Computed values

At the r²SCAN+rVV10 level, monoclinic C$_{14}$H$_{14}$N$_6$O in No. 9 shows a V$_{zz}$ at the O nucleus of -20.1 ×10²¹ V/m², an asymmetry parameter of the electric field gradient at O of 0.85, an O NQCC (absolute value) of 12.4 MHz and a highest pure quadrupole resonance frequency of oxygen of 3.37 MHz.